First-principles data

Ge(100)-(2×1), with one H on each dimer atom, recoil ejection of H from the surface, kick along the outward normal to the H atom, which has 1 H-Ge bond to the surface and is outermost, 1.28 nm² cell at 0 K, one trajectory after a recoil of 3.311 eV; r2SCAN molecular dynamics; kinetic energy of the H along the normal (at 2.26 fs): 2.31 eV; kinetic energy of the H along the normal (at 5.24 fs): 1.05 eV; kinetic energy of the H along the normal (at 9.65 fs): 0.48 eV; kinetic energy of the H along the normal (at 15.81 fs): 0.25 eV